First-principles data

K2CoPt2O6 in No. 12 | r2SCAN+U | effective electron mass at 20° to the [10−1] direction 1.2 m₀ | electron effective mass along the b axis 1.4 m₀ | effective electron mass at 11° to the [101] direction 6.3 m₀
Na3CoO4 in Fmm2 | r2SCAN+U | electron m* (∥ a) 4.3 m₀ | effective electron mass in the c direction 7.5 m₀ | electron effective mass along the b axis 47 m₀